First-principles data

GLLB-SC run on 2H-SiC, under uniaxial strain of -2% in the [1-100] direction finished: theoretical band gap = 3.59 eV [lab value: unstrained SiC (2H, P63mc): band gap = 3.2 eV]
GGA-PBEsol run on Sr2RuTaO6 (space group P4/mmm) finished: density = 7.305 g/cm³, mean distance to the nearest neighbour = 2.113 Å, lattice constant a = 3.986 Å, lattice constant c = 7.916 Å, mean distance from the Sr site to its first shell of neighbours = 2.660 Å